With TASK, we obtain for a W vacancy near the interface of amorphous HfO2 on monolayer WS2 (3.1 Å into the monolayer WS2 from interface 2, at a site bonded to 6 S) (remark: one site in one model; the carrier is trapped on other atoms nearby; not converged with the cell's size; the same calculation in HSE06 missed its lab check) a Fermi level at the +2/+1 charge-state crossover, relative to the monolayer WS2 VBM of 0.71 eV and a Fermi level at the +1/-1 charge-state crossover, relative to the monolayer WS2 VBM of 0.45 eV.